Calculated properties

Crystal  Symmetry  Case  Theory  Remark  Top optical phonon [cm⁻¹]
Hg1 S1 Sn1 Te1  P4/mmm  -  PET-MAD-S 1.6 (machine-learned potential)  without LO-TO splitting  162
Ta6VCrMn8  I4/mmm  -  PET-OMat-S (machine-learned potential)  without LO-TO splitting  316
Ca2 Fe3 O8 Sc1  Cm  -  MACE-MPA-0 (machine-learned potential)  without LO-TO splitting  574
Au1 H3 K1  I4/mmm  -  DFT-PBEsol  without LO-TO splitting  1828
Ge1 O5 Sn1 Zn1  C2/c  -  SevenNet-l3i5 (machine-learned potential)  without LO-TO splitting  787
Co1 Mg3 O4  Cmmm  -  MACE-MPA-0 (machine-learned potential)  without LO-TO splitting  517
H1 I2 Sc1  R3m  -  r2SCAN+D3(BJ)  without LO-TO splitting  901
C13H10N4S5  C2  at 2 GPa  r2SCAN+D3(BJ)  without LO-TO splitting  3386
Ag1 Au1 Cs2 Se2  P-6m2  -  LDA+SOC  without LO-TO splitting  172
Cu4 Ru1 Ta1  F-43m  -  DFT-PBEsol  without LO-TO splitting  405
Ag2 Au9 Co1  C2/m  -  EAM (force field)  without LO-TO splitting  155
CBr2Se4  Pna21  at 1 GPa  r2SCAN+D3(BJ)  without LO-TO splitting  902
C1 Ge1 Pb1  I-4m2  -  PET-OMAD-S (machine-learned potential)  without LO-TO splitting  607
Ge1 S1 Sn1 Te1  P2/m  -  PET-OMAD-S (machine-learned potential)  without LO-TO splitting  189
BaPdBi2  Cmcm  -  HISS  without LO-TO splitting  140
Cu1 Fe1 Pb1  P4/nmm  -  rVV10  without LO-TO splitting  205
Ca1 Cd1 La1  I4mm  -  SevenNet-l3i5 (machine-learned potential)  doubtful: it relaxed to a cell whose proportions differ from the given one's by over 8%; without LO-TO splitting  136
Ag1 Cu1 Sb2 Se4  Pmn2_1  -  MACE-MPA-0 (machine-learned potential)  without LO-TO splitting  204
Ti4Ir3  R-3  -  PET-OMat-S (machine-learned potential)  without LO-TO splitting  277
Li2NbO3  Immm  -  MACE-MPA-0 (machine-learned potential)  without LO-TO splitting  517
Ba2 Bi1 O6 Os1  R-3  -  MACE-MPA-0 (machine-learned potential)  without LO-TO splitting  664
Ag2 In3 Zn3  R32  -  DFT-HSE06  without LO-TO splitting  220
Ni3Au8  C2/m  -  SevenNet-0 (machine-learned potential)  without LO-TO splitting  143
Pt4 Sc5 Si1  P4/mmm  -  PET-OMat-S (machine-learned potential)  without LO-TO splitting  272